compound	symmetry	case	method	remark	result
radium telluride (100)	Fm-3m	against: water	HSE06, as a correction to r2SCAN+rVV10	-	HSE06 ionization potential 4.76 eV; electron affinity χ calculated with HSE06 2.21 eV
NiVTcO7	P-3	(0001) surface	HSE06, as a correction to r2SCAN+U+rVV10	-	HSE06 ionization potential 9.56 eV; EA (HSE06, most stable surface) 6.19 eV
Al2TeO6	P42/mnm	(101) surface	HSE06, as a correction to r2SCAN+rVV10	about 1.1 eV more on a face of like energy	HSE06 ionization potential 8.22 eV; electron affinity χ calculated with HSE06 3.93 eV
LiBiF6	P-3	(0001) surface	HSE06, as a correction to r2SCAN+rVV10	about 1.0 eV less on a face of like energy	HSE06 ionization potential 12.14 eV; EA (HSE06, most stable surface) 9.55 eV
Sc2CrMo2O12	Fmm2	(010) surface	HSE06, as a correction to r2SCAN+rVV10	-	HSE06 ionization potential 9.76 eV; EA (HSE06, most stable surface) 6.99 eV
GeWO4	C2/m	(20-1) surface, against: TiO2	HSE06, as a correction to r2SCAN+rVV10	-	HSE06 ionization potential 4.64 eV; electron affinity χ calculated with HSE06 3.56 eV
K2BaO2 (potassium barium oxide)	P-3m1	(01-12) surface	HSE06, as a correction to r2SCAN	-	HSE06 ionization potential 3.24 eV; electron affinity χ calculated with HSE06 -0.40 eV
cubic cadmium indium sulfide (100)	-	-	HSE06, as a correction to r2SCAN+rVV10	about 0.3 eV more on a face of like energy	HSE06 ionization potential 6.75 eV; EA (HSE06, most stable surface) 4.45 eV
Al2CsSbTe2 (001)	P-4m2	atoms: as cut	HSE06, as a correction to r2SCAN+rVV10	-	HSE06 ionization potential 1.24 eV; electron affinity χ calculated with HSE06 -0.54 eV
zinc metavanadate (010)	Pbcn	-	HSE06, as a correction to r2SCAN+rVV10	-	HSE06 ionization potential 9.32 eV; EA (HSE06, most stable surface) 5.83 eV
BaB2Se6 (001)	Cmce	-	HSE06, as a correction to r2SCAN+rVV10	-	HSE06 ionization potential 6.00 eV; electron affinity χ calculated with HSE06 3.37 eV
Mn2K3H2Cl5 (001)	Immm	against: CdTe	HSE06, as a correction to r2SCAN+rVV10	-	HSE06 ionization potential 4.74 eV; electron affinity χ calculated with HSE06 0.37 eV
Nb5V7O30	P2	(010) surface, against: Si	HSE06, as a correction to r2SCAN+rVV10	-	HSE06 ionization potential 9.67 eV; electron affinity χ calculated with HSE06 6.73 eV
CaSnF6 (calcium tin fluoride)	P-31c	(11-20) surface, against: CdTe	HSE06, as a correction to r2SCAN+rVV10	about 0.8 eV more on a face of like energy	HSE06 ionization potential 11.80 eV; electron affinity χ calculated with HSE06 4.00 eV
TeO3	R-3c	(11-20) surface	HSE06, as a correction to r2SCAN+rVV10	-	HSE06 ionization potential 11.32 eV; electron affinity χ calculated with HSE06 8.24 eV
orthorhombic TiY2O5 (210)	-	against: GaAs	HSE06, as a correction to r2SCAN	-	HSE06 ionization potential 7.30 eV; electron affinity χ calculated with HSE06 2.11 eV
AgPb3F8 (silver lead fluoride)	P4/mbm	(101) surface	HSE06, as a correction to r2SCAN+rVV10	edges about 0.3 eV deeper on a face of like energy	HSE06 ionization potential 7.24 eV; EA (HSE06, most stable surface) 4.58 eV
W2PO8F (100)	C2	-	HSE06, as a correction to r2SCAN+rVV10	-	HSE06 ionization potential 9.41 eV; EA (HSE06, most stable surface) 6.59 eV
CrV5F24 (chromium vanadium fluoride)	P-1	(001) surface	HSE06, as a correction to r2SCAN+rVV10	-	HSE06 ionization potential 10.50 eV; EA (HSE06, most stable surface) 7.70 eV
NiTc2O8 (nickel technetium oxide)	P-3m1	(0001) surface	HSE06, with the vacuum from r2SCAN+rVV10	-	HSE06 ionization potential 9.37 eV; EA (HSE06, most stable surface) 5.19 eV
rutile GeO2	P42/mnm	(100) surface	HSE06, as a correction to r2SCAN+rVV10	-	HSE06 ionization potential 9.58 eV; EA (HSE06, most stable surface) 5.76 eV
ordered Ba0.5Sr0.5AlGeN3 (110)	Pmc21	against: GaN	HSE06, as a correction to r2SCAN	about 0.9 eV more on a face of like energy	HSE06 ionization potential 3.10 eV; electron affinity χ calculated with HSE06 -0.23 eV
GaBeAsTe (010)	Pmn21	against: water	HSE06, as a correction to r2SCAN+rVV10	-	HSE06 ionization potential 5.37 eV; electron affinity χ calculated with HSE06 3.15 eV
GaCsSi3P4 (001)	P21/m	-	HSE06, as a correction to r2SCAN+rVV10	-	HSE06 ionization potential 1.79 eV; electron affinity χ calculated with HSE06 -0.31 eV
VCu3Te2Se2 (110)	Cmm2	against: TiO2	HSE06, as a correction to r2SCAN+rVV10	-	HSE06 ionization potential 4.56 eV; electron affinity χ calculated with HSE06 3.35 eV
Ba3H2Si2O6 (01-15)	R-3m	against: Si	HSE06, as a correction to r2SCAN+rVV10	-	HSE06 ionization potential 6.42 eV; electron affinity χ calculated with HSE06 0.50 eV
Na2SrO2 (sodium strontium oxide)	P-3m1	(0001) surface	HSE06, as a correction to r2SCAN+rVV10	-	HSE06 ionization potential 3.26 eV; electron affinity χ calculated with HSE06 -1.08 eV
BiSc2SbO8	Imm2	(010) surface	HSE06, as a correction to r2SCAN+rVV10	about 0.5 eV more on a face of like energy	HSE06 ionization potential 8.63 eV; electron affinity χ calculated with HSE06 6.81 eV
Zn4S3Cl2 (001)	I-4m2	against: ZnS	HSE06, as a correction to r2SCAN+rVV10	-	HSE06 ionization potential 7.66 eV; electron affinity χ calculated with HSE06 3.77 eV
CsSrSb (cesium strontium antimonide)	P4/nmm	(001) surface	HSE06, as a correction to r2SCAN+rVV10	-	HSE06 ionization potential 2.68 eV; EA (HSE06, most stable surface) 0.51 eV
CaCN2	R-3m	(01-12) surface	HSE06, as a correction to r2SCAN+rVV10	-	HSE06 ionization potential 5.41 eV; electron affinity χ calculated with HSE06 0.55 eV
BiRuO5 (bismuth ruthenium oxide)	P1	(001) surface	HSE06, as a correction to r2SCAN+rVV10	-	HSE06 ionization potential 7.89 eV; EA (HSE06, most stable surface) 6.76 eV